- CsMn$_2$SbCl$_8$ (R32): r2SCAN+U+rVV10 shifted to the HSE06 gap long-wavelength index of refraction 1.91, clamped-ion dielectric permittivity ε(∞) 3.63, refractive index n (λ = 589 nm) 1.98, optical anisotropy Δn in the long-wavelength limit 0.071, refractive-index anisotropy at 589 nm 0.077, V-number 16